PBEsol predicts that a (11$\bar{2}$0) slab of Cu$_{6}$Zn (No. 166) (5.1 Å thick film) has a computed bandgap of 0.00 eV.
PBE gives zinc-blende CdTe (F-43m) a bulk modulus B of 35 GPa. Measurements on CdTe (F-43m) find a bulk modulus of 42 GPa (zincblende).
r²SCAN predicts that Mo on the Co site in Cr$_{3}$Co$_{3}$Ir$_{2}$ (No. 187) (1 of 9 replaced) has a substitution energy of -0.10 eV.
PBE predicts that a neutral H interstitial in ScInAlN3 (P3m1) (24-atom cell) has a largest atomic shift in the host crystal of 0.158 Å.